According to TASK, an N dangling bond (backed by three Ga) with added OH near the interface of Si3N4 on the polar faces of GaN (at a depth of 1.0 Å in GaN, measured from interface 2 between its N face (000-1) and Si3N4) (remark: one site in one model; shallow levels aren't counted; a lower structure may be missing; a nearby site is lower; a lower state of another sort isn't counted; its depth differs with its charge) has an equilibrium defect charge state across the full band gap of GaN of 0.00 e.